DFT results

Within ωB97M-V//ωB97X-D3(BJ), the reactant complex of the gas-phase reaction Si(CH3)3(NHSi(CH3)3) + SiF(OH)(OSiH3)2 → Si(CH3)3(OSiF(OSiH3)2) + Si(CH3)3(NH2) (singlet; second reactant: a molecular model of a silanol beside a fluoride; surface modeled: silica) (remark: not checked against measurements) is found to have a ΔH_298 with respect to the isolated reactants of -41.3 kJ/mol.

the gas-phase adduct of TaCl5 with CH3OH preceding protonolysis to Ta(CH3O)Cl4 and HCl (singlet) was studied in r2SCAN-D4//ωB97X-D3(BJ) (remark: not checked against measurements), where its ΔH_298 with respect to the isolated reactants equals -84.2 kJ/mol.

the entrance-channel complex of the gas-phase CuCl + Si2Cl6 → Cu(SiCl3) + SiCl4 silylation (singlet) was studied in PBE0-D3(BJ)//ωB97X-D3(BJ) (remark: not checked against measurements), where its ΔH_298 with respect to the isolated reactants equals -84.0 kJ/mol.

an intermediate in the gas-phase oxidative addition of SiH4 to RhCl(PF3)2 to give RhH(SiH3)Cl(PF3)2 (singlet, with both the old and the new bonds) was studied in ωB97M-V//ωB97X-D3(BJ) (remark: not checked against measurements), where its ΔH_298 with respect to the isolated reactants equals -77.6 kJ/mol.

the post-reactive complex for TaF5 + SiHCl3 → Ta(SiCl3)F4 + HF (silylation, gas phase) (singlet) was studied in PW6B95-D3(BJ)//ωB97X-D3(BJ) (remark: not checked against measurements), where its ΔH_298 with respect to the isolated reactants equals 126.9 kJ/mol.

the reactant complex of the gas-phase ligand exchange MoCl4 + AlH(CH3)2 → MoHCl3 + Al(CH3)2Cl (triplet) was studied in r2SCAN-D4//ωB97X-D3(BJ) (remark: not checked against measurements), where its ΔH_298 with respect to the isolated reactants equals -48.3 kJ/mol.

Within PW6B95-D3(BJ)//ωB97X-D3(BJ), the product complex of the gas-phase ligand exchange MoCp2Cl2 + AlH3 → MoHCp2Cl + AlH2Cl (singlet) (remark: not checked against measurements) is found to have a ΔH_298 with respect to the isolated reactants of -236.7 kJ/mol.

Within r2SCAN-D4//ωB97X-D3(BJ), an intermediate (INT) between the reactants WO2Cl2 + HCHO and the addition product W(HCOO)(OH)Cl2 in the gas phase (singlet, whose only reacting bonds are the old H-C and the new C-O) (remark: not checked against measurements; strong spin-orbit coupling is left out) is found to have a ΔH_298 with respect to the isolated reactants of -44.3 kJ/mol.

the reactant adduct in the vapor-phase ligand-exchange step AlH(CH3)2 + SiH2Cl2 → Al(CH3)2Cl + SiH3Cl (singlet) was studied in PW6B95-D3(BJ)//ωB97X-D3(BJ) (remark: not checked against measurements), where its ΔH_298 with respect to the isolated reactants equals -34.4 kJ/mol.

Within PW6B95-D3(BJ)//ωB97X-D3(BJ), the product complex of the gas-phase reaction Al(CH3CH(CH3)O)(CH3)2 + SiH(NH2)3 → AlH(CH3CH(CH3)O)(CH3) + Si(CH3)(NH2)3 (singlet; second reactant: a molecular model of a hydride on nitride; surface modeled: silicon nitride) (remark: not checked against measurements) is found to have a ΔH_298 with respect to the isolated reactants of -121.4 kJ/mol.

the reactant complex of the gas-phase reaction MoH2Cp2 + Si(OH)(NH2)3 → MoH(OSi(NH2)3)Cp2 + H2 (singlet; second reactant: a molecular model of a silanol on nitride; surface modeled: silicon nitride) was studied in PBE0-D3(BJ)//ωB97X-D3(BJ) (remark: not checked against measurements), where its ΔH_298 with respect to the isolated reactants equals -38.4 kJ/mol.

an intermediate of the gas-phase ligand exchange Ru(EtCp)2 + Al(CH3)3 → Ru(EtCp)(CH3) + Al(EtCp)(CH3)2 (singlet, with both the old and the new bonds) was studied in ωB97M-V//ωB97X-D3(BJ) (remark: not checked against measurements), where its ΔH_298 with respect to the isolated reactants equals 129.3 kJ/mol.

Within ωB97M-V//ωB97X-D3(BJ), the product complex of the gas-phase ligand exchange AlF3 + TiCl4 → AlClF2 + TiCl3F (singlet) (remark: not checked against measurements) is found to have a ΔH_298 with respect to the isolated reactants of -110.4 kJ/mol.

the product complex of the gas-phase reaction MoH2Cp2 + Si(NH2)4 → MoH(NH2)Cp2 + SiH(NH2)3 (singlet; second reactant: a molecular model of an amino group; surface modeled: silicon nitride) was studied in PBE0-D3(BJ)//ωB97X-D3(BJ) (remark: not checked against measurements), where its ΔH_298 with respect to the isolated reactants equals 108.7 kJ/mol.

Within PW6B95-D3(BJ)//ωB97X-D3(BJ), the reactant complex of the gas-phase ligand exchange RhCp(CO)2 + Al(CH3)3 → Rh(CH3)(CO)2 + Al(CH3)2Cp (singlet) (remark: not checked against measurements) is found to have a ΔH_298 with respect to the isolated reactants of -54.0 kJ/mol.

the post-reaction complex for the gas-phase ligand metathesis Ga(CH3)3 + Al(CH3)2Cl → Ga(CH3)2Cl + Al(CH3)3 (singlet) was studied in PBE0-D3(BJ)//ωB97X-D3(BJ) (remark: not checked against measurements), where its ΔH_298 with respect to the isolated reactants equals -74.5 kJ/mol.

the product complex of the gas-phase ligand exchange SiH(N(CH3)2)3 + AlH3 → SiH2(N(CH3)2)2 + AlH2(N(CH3)2) (singlet) was studied in ωB97M-V//ωB97X-D3(BJ) (remark: not checked against measurements), where its ΔH_298 with respect to the isolated reactants equals -122.0 kJ/mol.

the product complex of the gas-phase ligand exchange Rh(CH2CHCH2)3 + AlH3 → RhH(CH2CHCH2)2 + AlH2(CH2CHCH2) (singlet) was studied in PW6B95-D3(BJ)//ωB97X-D3(BJ) (remark: not checked against measurements), where its ΔH_298 with respect to the isolated reactants equals -153.6 kJ/mol.

Within ωB97M-V//ωB97X-D3(BJ), the post-reaction complex for the gas-phase ligand metathesis AlF3 + BCl3 → AlClF2 + BCl2F (singlet) (remark: not checked against measurements) is found to have a ΔH_298 with respect to the isolated reactants of -114.9 kJ/mol.

the reactant complex of the gas-phase oxidative addition Rh(C2H4)Cp + CH3OH → RhH(C2H4)(CH3O)Cp (singlet) was studied in PW6B95-D3(BJ)//ωB97X-D3(BJ) (remark: not checked against measurements), where its ΔH_298 with respect to the isolated reactants equals -62.0 kJ/mol.

the gas-phase adduct of MoCl4 with N2H4 preceding protonolysis to Mo(NH2NH)Cl3 and HCl (triplet) was studied in r2SCAN-D4//ωB97X-D3(BJ) (remark: not checked against measurements), where its ΔH_298 with respect to the isolated reactants equals -116.2 kJ/mol.

Within PBE0-D3(BJ)//ωB97X-D3(BJ), the reactant complex of the gas-phase protolysis Rh(acac)(cod) + HCOOH → Rh(HCOO)(cod) + Hacac (singlet; Hacac: acetylacetone (enol), acac: acetylacetonate, cod: 1,5-cyclooctadiene) (remark: not checked against measurements) is found to have a ΔH_298 with respect to the isolated reactants of -41.1 kJ/mol.

Within ωB97M-V//ωB97X-D3(BJ), the entrance-channel complex of the gas-phase ScCl3 + SiH2Cl2 → Sc(SiHCl2)Cl2 + HCl silylation (singlet) (remark: not checked against measurements) is found to have a ΔH_298 with respect to the isolated reactants of -66.2 kJ/mol.

Within PW6B95-D3(BJ)//ωB97X-D3(BJ), an intermediate in the gas-phase oxidative addition of SiH2Cl2 to RhCl(PF3) to give RhH(SiHCl2)Cl(PF3) (triplet, with both the old and the new bonds) (remark: not checked against measurements) is found to have a ΔH_298 with respect to the isolated reactants of -56.0 kJ/mol.

the reactant complex of the gas-phase ligand exchange Ru(CH3)Cp(CO)2 + AlH3 → RuHCp(CO)2 + AlH2(CH3) (singlet) was studied in ωB97M-V//ωB97X-D3(BJ) (remark: not checked against measurements), where its ΔH_298 with respect to the isolated reactants equals -29.2 kJ/mol.

Within ωB97M-V//ωB97X-D3(BJ), the product complex of the gas-phase reaction Hf(N(CH3)2)4 + cyclo[NHSiH2NHSiH2] → Hf(cyclo[NSiH2NHSiH2])(N(CH3)2)3 + HN(CH3)2 (singlet; second reactant: a molecular model of a silazane ring of two Si; surface modeled: silicon nitride) (remark: not checked against measurements; a structure keeps a stray imaginary mode) is found to have a ΔH_298 with respect to the isolated reactants of -100.5 kJ/mol.

the product complex of the gas-phase ligand exchange HfF4 + AlI3 → HfF3I + AlFI2 (singlet) was studied in PBE0-D3(BJ)//ωB97X-D3(BJ) (remark: not checked against measurements), where its ΔH_298 with respect to the isolated reactants equals -126.2 kJ/mol.

the gas-phase adduct of TaBr5 with HCOOH preceding protonolysis to Ta(HCOO)Br4 and HBr (singlet) was studied in ωB97M-V//ωB97X-D3(BJ) (remark: not checked against measurements), where its ΔH_298 with respect to the isolated reactants equals -84.0 kJ/mol.

Within PBE0-D3(BJ)//ωB97X-D3(BJ), the VCl3···HCl product complex formed by gas-phase abstraction from VCl4 by atomic hydrogen (triplet) (remark: not checked against measurements) is found to have a ΔH_298 with respect to the isolated reactants of -196.1 kJ/mol.

Within r2SCAN-D4//ωB97X-D3(BJ), the reactant complex of the gas-phase protolysis IrF6 + HI → IrF5I + HF (quartet) (remark: not checked against measurements; strong spin-orbit coupling is left out) is found to have a ΔH_298 with respect to the isolated reactants of 18.7 kJ/mol.

the post-reaction complex in the gas-phase reaction of SiCl3(CH2CH2CH3) with Si(OCH3)(OSiH3)3 to give SiCl2(OCH3)(CH2CH2CH3) and SiCl(OSiH3)3 (singlet; second reactant: a molecular model of a methoxy group; surface modeled: silica) was studied in ωB97M-V//ωB97X-D3(BJ) (remark: not checked against measurements), where its ΔH_298 with respect to the isolated reactants equals -37.6 kJ/mol.

Within ωB97M-V//ωB97X-D3(BJ), the post-reaction complex for the gas-phase ligand metathesis Ga(CH3)3 + AlH3 → GaH(CH3)2 + AlH2(CH3) (singlet) (remark: not checked against measurements) is found to have a ΔH_298 with respect to the isolated reactants of -131.9 kJ/mol.